DFT results

- tetragonal BaTiO3 (space group P4mm), Y on Ba's site, in the growth that favours it most, with chemical potentials relative to the elements of -2.44 eV for Y and -1.67 eV for Ba: r2SCAN with HSE06 band edges (remark: the perfect host is probably unstable at 0 K; not checked against measurements) formation energy (charge +1, Fermi level at VBM) -2.86 eV, defect formation energy with EF halfway between the VBM and CBM -1.21 eV
- gallium phosphide (space group F-43m, no. 216), In substituting for Ga at the (110) antiphase boundary, laterally displaced from the ideal structure, net charge 0 e (e > 0): r2SCAN (VASP) (remark: not checked against measurements; the reference site may not be converged) ΔE_seg (site adjacent to the fault plane, nearest position, negative = segregation favored) 0.031 eV, E_seg at the most stable site near the fault, negative for binding -0.085 eV
- m-HfO2(-111) with surface hydroxyls present as bridging OH (2.3 nm⁻²) and terminal OH (2.3 nm⁻²), 1.31 nm² of surface per supercell: r2SCAN+rVV10 top of the occupied states of the slab on the absolute (vacuum) energy scale -7.01 eV, slab CBM position on the absolute (vacuum) energy scale -2.15 eV
- a free-standing (010) film of 6 cation layers cut from polar orthorhombic (Pca21) ZrO2, polar axis c, with 2 × (O replaced by NH) on each face per 27 Å² cell: r2SCAN+rVV10 (remark: not checked against measurements) cation sublattice layer spacing L1–L2 (L1 at the surface, both faces averaged) 2.197 Å, cation sublattice layer spacing L2–L3 (L1 at the surface, both faces averaged) 2.702 Å, cation sublattice layer spacing L3–L4 (L1 at the surface, both faces averaged) 2.337 Å
- amorphous InGaZnO_x (In/Ga/Zn molar ratio 4/2/3), Ga atom (neighbours O at 1.84, 1.85, 1.90 and 1.90 Å; nearest metal In at 3.07 Å), quenched structure 3, no defects: r2SCAN (remark: not checked against measurements; a learned potential made the glass) Ga 1s binding energy shift without final-state effects, relative to the Ga average in the defect-free film -0.03 eV
- hexagonal lanthanum oxide, lanthanum-site vacancy (V_La), charge -3, atom: O with 3 La at 2.29 to 2.32 Å, 2.5 Å from the defect: r2SCAN ΔSCF (remark: such values missed their lab check) O 1s XPS chemical shift vs. the equivalent site in the defect-free crystal -0.71 eV, O 1s core-level binding energy shift relative to the average over O sites in the perfect crystal -0.58 eV, initial-state O 1s binding-energy shift with respect to the corresponding site in the pristine crystal -0.69 eV, ΔEB(O 1s) due to final-state effects (vs. the same site in the pristine host) -0.02 eV
- C54-titanium disilicide, cadmium replacing titanium (Cd_Ti): PBEsol (remark: not checked against measurements) formation energy change ΔE_form for a -1.5% hydrostatic change in cell volume 110 meV, formation energy change ΔE_form for a +1.5% hydrostatic change in cell volume -111 meV, change in defect formation energy at -2% biaxial strain in the (001) plane 132 meV, change in defect formation energy at +2% biaxial strain in the (001) plane -228 meV, ΔEf at -1% strain under uniaxial stress along [100] 10 meV, ΔEf at +1% strain under uniaxial stress along [100] -19 meV
- V adatom on freestanding h-BN monolayer with one B vacancy and 3 O substituents on its rim, adatom at its binding site: r2SCAN+rVV10 q_Bader(V) 0.22 e, V magnetic moment (Hirshfeld) 4.36 μ_B, M_tot 5 μ_B, r_min(V–O) 2.19 Å
- iridium monosilicide (space group Pnma, no. 62), N bound to the Si vacancy, N with 4 Ir in its coordination shell, host Ir pushed out of the lattice sites: r2SCAN+rVV10 on rescaled r2SCAN geometries (remark: not checked against measurements) binding energy of interstitial nitrogen to the vacancy excluding ZPE (positive for attraction) 1.11 eV, Eb(N–vacancy) for interstitial N (positive = bound, incl. r²SCAN ZPE) 1.13 eV
- Mg3Co2Ga7 (space group C2/c, no. 15), r²SCAN geometry, a < c < b setting: PBEsol + Boltzmann transport with a constant relaxation time (remark: the same calculation in r2SCAN missed its lab check on Hall coefficients for a constant mean free path; so anisotropic that a polycrystal's value can lie far from the mean) directional mean of the ordinary Hall coefficient for ωcτ ≪ 1 at 295 K (RH < 0 for electrons) 1.15 ×10⁻¹⁰ m³/C
- dissociative ionization of gaseous ZnCl2(NH3) to ZnCl2⁺ + NH3 + 2e⁻ by electron impact: CCSD(T)//ωB97X-D3(BJ) (remark: not checked against measurements) minimum energy thermochemically required for the reaction at 0 K 12.62 eV
- titanium nitride (space group Fm-3m, no. 225), aluminum diffusing interstitially: RPBE on r2SCAN geometries (remark: not checked against measurements) Em (3D) 1.75 eV, E_sol of Al at the highest saddle point (μ_Al = E_bulk) 9.43 eV